Calculated properties

We ran GGA-PBE on ZrSiC₂ (space group P6₃mc, no. 186) and found that its calculated density is 4.429 g/cm³, its ⟨d_NN⟩ is 1.983 Å, its a is 3.313 Å and its mean bond length between the Zr site and its 4 nearest neighbours is 2.158 Å.

We ran revPBE+D3(BJ) on orthorhombic silicon disulfide (space group Ibam, no. 72) (P = 8 GPa) and found that its conduction-band effective mass is 0.52 m0.

When beta-MnO2 (space group P42/mnm) (-1% biaxial strain in the (100) plane) is calculated with GGA-PBE, the magnetic moment is 0.00 Bohr magnetons per atom.

When MgAl2S4 (space group Fd-3m) is calculated with PET-MAD-S 1.6 (machine-learned potential) (remark: without LO-TO splitting), the highest Γ-point phonon frequency is 428 cm-1.

We ran GGA-PBE on In4Ga2PNAs4 (space group C222) and found that its a is 5.804 Å, its b lattice parameter is 17.42 Å, its cell length c is 5.803 Å, its calculated density is 5.340 g/cm³ and its ⟨d_NN⟩ is 2.397 Å.

When Ba2ZrNbO6 (space group Fm-3m) is calculated with MACE-MPA-0 (machine-learned potential) (remark: without LO-TO splitting), the highest Γ-point phonon frequency is 642 cm-1.

When Ba2ScTaO6 (space group Pmm2) (-3% biaxial strain in the (010) plane, other dimensions held) is calculated with GGA-PBEsol (remark: without LO-TO splitting), the highest Γ-point phonon frequency is 756 cm-1.

We ran GFN1-xTB (tight binding) on wurtzite copper(I) chloride (-2% strain applied along the [11̄00] axis) and found that its lowest ω_opt(Γ) (< 0 if imaginary) is 50.55 cm-1.

We ran GGA-PBEsol on Cu6SnSi (space group Pmm2) and found that its V/N is 12.7 Å^3/atom.

We ran r²SCAN on Li₂AuP (space group P6₃/mmc, no. 194) (ε_biax = +2.4% in the (0001) plane) and found that its D(E) averaged from about 0.2 eV below to about 0.2 eV above E_F is 0.064 states/eV per atom, its energy difference ΔE with respect to the unstrained lattice is 11.49 meV per atom and its average in-plane normal stress (+ tensile, − compressive) is 4.682 GPa.

We ran DFT-LDA on CuGe₂SnTe₅ (space group P3m1, no. 156) (remark: doubtful: it includes the strain energy of another functional's geometry) and found that its ΔE_f is -0.04 eV atom⁻¹.

We ran GGA-PBE on YInN₂ (space group P4/mmm, no. 123) (+1% strain applied along the [110] axis) (remark: doubtful) and found that its D(E) averaged from about 0.2 eV below to about 0.2 eV above E_F is 0.033 states/eV per atom.